With r2SCAN meta-GGA, we obtain for a Ga atom (bonded to 4 O; 3.47 Å from the defect) at an O vacancy (charge +2; the missing O was bonded to 3 Ga; nearest metals Ga at 2.4 Å, Ga at 2.7 Å, Ga at 2.9 Å, Ga at 3.3 Å and Ga at 3.5 Å) in amorphous oxide with a metal composition of In:Ga:Zn = 1:4:1 (remark: not checked against measurements; a learned potential made the glass; without the cell's charged background, about 0.2 eV higher per unit of positive charge; with the core hole its sign may differ) a Ga 1s binding energy shift without final-state effects, relative to the Ga average in the defect-free film of 0.40 eV and a change in the atom's initial-state Ga 1s binding energy on introducing the defect of 0.22 eV.

Calculations on one Si guest atom on a free-standing graphene sheet with a one-ring, six-atom pore whose 6 pore-edge carbons each hold one F (translocation transition state) with r2SCAN+rVV10 yield an ω_max of the guest (harmonic, fixed sheet) of 427 1/cm, a 2nd largest harmonic wavenumber from the guest-only partial Hessian (sheet frozen) of 301 1/cm and a fixed-sheet ν̃_harm of the 3rd highest guest mode of 205 1/cm.

Calculations on Y on C's site in C in Fd-3m (charge +2, spin 3/2, about C3v symmetry) with r2SCAN on HSE06 geometries (remark: the ground state is unsure) yield a total spin-up minus spin-down population of the C atoms of 2.72 electrons and a total spin-up minus spin-down population of the Y atoms of 0.28 electrons.

With RPBE//rev-vdW-DF2, we obtain for Sc(Me-amd)3 adsorbed on Al/Sc-terminated Al3Sc(111) precovered with 10.3 Sc per nm² (2.03 nm² cell, Me-amd: N,N'-dimethylacetamidinate) (remark: the same calculation in rev-vdW-DF2 missed its lab check on clean surfaces; the surface itself rearranges) an adsorption energy ΔE_ads (exothermic negative) of -2.38 eV and an adsorption energy penalty vs. the clean surface (positive = weaker binding) of -2.62 eV.

With rev-vdW-DF2, we obtain for atomic nitrogen occupying a subsurface interstice of the stepped Rh(211) facet (most favorable subsurface site in the 2.15–4.3 Å depth range for the most weakly adsorbed atom at a coverage of 5.6 N atoms per nm² (4 per supercell), the rest left on the surface) a N vib. freq. (fixed host, min. of 3 modes) of 459 1/cm, a second lowest of the three N normal-mode frequencies in a rigid host of 475 1/cm and a N local vibrational mode (LVM) frequency, highest of three, host frozen of 505 1/cm.

Calculations on an O atom (bonded to 2 In and 1 Ga; 2.77 Å from the defect) at interstitial H (charge -1; as H on metal; nearest metals In at 1.8 Å, In at 2.0 Å, In at 3.0 Å, In at 3.4 Å and Ga at 3.5 Å) in amorphous ternary oxide containing indium and gallium in a mole ratio of 2 to 1 with r2SCAN meta-GGA (remark: not checked against measurements; a learned potential made the glass; usually not the lowest form at this charge; includes a lasting rearrangement of the glass; without the cell's charged background, about 0.2 eV higher per unit of positive charge; with the core hole its sign may differ) yield an O 1s binding energy shift without final-state effects, relative to the O average in the defect-free film of -0.12 eV and a change in the atom's initial-state O 1s binding energy on introducing the defect of -0.04 eV.

With DD-PBE0 on HSE06 geometries, we obtain for a vacancy–Ga defect pair (V(Al)–Ga(Al)) in theta-aluminium oxide (charge -2, spin 1/2, on the Al site with 4 O at a mean 1.77 Å and the Al site with 4 O at a mean 1.77 Å, about C1 symmetry, nucleus: O with 2 Al at 1.89 to 1.90 Å, with the most spin) an isotropic ¹⁷O HFCC of -53.5 MHz, an axial component of the ¹⁷O hyperfine tensor, (A∥ − A_iso)/2 of -135 MHz, a ¹⁷O quadrupolar coupling constant C_Q of -15.8 MHz and a spin density integrated over the atom's Voronoi cell of 0.919 electrons.

With ωB97M-V/SMD//B3LYP-D4, we obtain for the third intermediate in the aqueous cleavage of the Si-O bond of SiF3-OAl(OH)3⁻ (a cluster model of a silicate of Al) by H3PO4 (3 further explicit waters, etchant at 1 mol/L, associative path; at this point: adduct) a Wiberg bond index of the Si–O bond to the leaving group of 0.44, a charge of the central Si in Knizia's intrinsic atomic orbital scheme of 1.96 e and a net atomic charge of the leaving O from IAO population analysis of -0.85 e.

With r2SCAN+rVV10, we obtain for rocksalt Al0.67Sc0.33N co-doped with 8.33% Ti on the cation sublattice and 8.33% C on the anion sublattice (no applied stress, one SQS realization with cell contents Al28Sc16Ti4C4N44) a mean Bader net atomic charge on aluminum of 2.52 e, a mean Bader net atomic charge on scandium of 1.88 e, a mean Bader net atomic charge on titanium of 1.97 e, a mean Bader net atomic charge on nitrogen of -2.25 e and a mean Bader net atomic charge on carbon of -2.38 e.

Calculations on vacancy–substitutional complex V_Te–Y_Mo in a freestanding 2H-MoTe2 sheet with rev-vdW-DF2 (remark: its spin or shape changed in this method; such values missed their lab check) yield an ε(1-/2-) − E_v of 1.17 eV, an E_c − ε(1-/2-) of -0.06 eV and a vacuum-aligned ε(-1/-2) of -3.91 eV.

Calculations on a Ga atom (neighbours O at 1.85, 1.93, 1.97 and 1.98 Å; nearest metal Ga at 2.68 Å; 2.09 Å from the defect) at an O vacancy holding one H (charge 0; as H on metal; the missing O was bonded to 4 Ga; nearest metals Ga at 1.7 Å, Ga at 2.0 Å, Ga at 2.1 Å, Ga at 2.1 Å and Ga at 3.3 Å) in amorphous ternary oxide containing indium and gallium in a mole ratio of 1 to 2 with r2SCAN meta-GGA (remark: a learned potential made the glass; this form is never the stable one in HSE06) yield a spin-up minus spin-down s-electron count in the atomic PAW sphere of 0.041 electrons, a p component of the local spin magnetization in the PAW sphere of 0.057 electrons and a d-orbital spin population in the atom's PAW sphere of 0.019 electrons.

Calculations on gaseous Fe(CO)3(PH3) (name: tricarbonyl(phosphine)iron) with binary-encounter-Bethe (BEB) theory on Hartree-Fock orbitals with an ωB97M-V threshold (remark: not checked against measurements; a ground state's spin is unsure) yield a total electron ionization cross section at 8 eV of 0.161 Å², a total electron ionization cross section at 10 eV of 0.561 Å², a total electron ionization cross section at 12 eV of 0.956 Å² and a total electron ionization cross section at 15 eV of 1.68 Å².